DFT results

reaction NH* → H* + N* on Al3Ta(110) by non-spin-polarized r2SCAN+rVV10//rev-vdW-DF2 in VASP (remark: the same calculation in rev-vdW-DF2 missed its lab check; these minima needn't be the lowest) => forward reaction barrier relative to the local minimum directly before the TS 1.823 eV, reverse barrier from the local minimum just after the transition state 0.906 eV
the reaction RhCl(CO)2* + B* → Rh(CO)2* + BCl* on Rh(211) by non-spin-polarized r2SCAN+rVV10//rev-vdW-DF2 (remark: the same calculation in rev-vdW-DF2 missed its lab check; these minima needn't be the lowest) => forward reaction barrier relative to the local minimum directly before the TS 0.344 eV, reverse barrier from the local minimum just after the transition state 0.063 eV